{"formula": "CaCu3La", "sg": "Cmcm", "xc": "r2SCAN meta-GGA", "quadrupole coupling size (La) [MHz]": 9.93, "highest NQR line (La) [MHz]": 2.11}
{"formula": "Br9CaMg2Rb3", "sg": "P-3m1", "xc": "r2SCAN+rVV10", "quadrupole coupling size (Mg) [MHz]": 0.133, "highest NQR line (Mg) [MHz]": 0.040}